Calculated properties

Compound, Symmetry, System, Theory, Remark, Result
TiRhCuGa, F4̄3m, (111) in-plane biaxial strain of -1.2%, r2SCAN+rVV10, -, electronic density of states near the Fermi level (within about 0.2 eV) 0.741 states/eV per atom; average Fermi velocity 3.046 10⁵ m/s; strain energy 3.889 meV atom⁻¹; avg. in-plane stress (+ = tension) -3.830 GPa
Al₄N₃As, Pmm2, constrained to the Ga₄N₃As lattice, HSE12s, -, electronic density of states near the Fermi level (within about 0.2 eV) 0.077 states/eV per atom
HfTaVSi₆, P2, -, vdW-DF-cx, -, electronic density of states near the Fermi level (within about 0.2 eV) 0.268 states/eV per atom
TiZrGe, Ima2, on the lattice of TiNbGe, HSE06, -, electronic density of states near the Fermi level (within about 0.2 eV) 0.329 states/eV per atom
TiGe, P2₁3, -, PBEsol, -, electronic density of states near the Fermi level (within about 0.2 eV) 0.972 states/eV per atom
Ba₂IrCu, R3m, -, SOGGA11, -, electronic density of states near the Fermi level (within about 0.2 eV) 0.751 states/eV per atom
CaAgSn₃, I4mm, constrained to the BaAgSn₃ lattice, AM05+U+SOC, -, electronic density of states near the Fermi level (within about 0.2 eV) 0.374 states/eV per atom
HfZrAu₂, Pmmm, -, LDA, -, electronic density of states near the Fermi level (within about 0.2 eV) 1.006 states/eV per atom; average Fermi velocity 4.912 10⁵ m/s
β-tungsten diphosphide, -, "[010], [100] shear strain component = +2.25%", PBEsol, -, electronic density of states near the Fermi level (within about 0.2 eV) 0.180 states/eV per atom; orientationally averaged unscreened plasma frequency 2.295 eV; ρ_0λ averaged over transport directions 41.05 10⁻¹⁶ Ω m²; strain energy 3.103 meV atom⁻¹; τ 3.053 GPa
Pd₂AuCu, P4/mmm, -, TPSS, -, electronic density of states near the Fermi level (within about 0.2 eV) 0.760 states/eV per atom; average Fermi velocity 4.199 10⁵ m/s
Cu₂Ag, P3̄m1, -, r²SCAN, doubtful, electronic density of states near the Fermi level (within about 0.2 eV) 0.326 states/eV per atom
FePdPt₂, P4/mmm, -, LAK, -, electronic density of states near the Fermi level (within about 0.2 eV) 0.556 states/eV per atom; maximum local spin moment 3.571 μ_B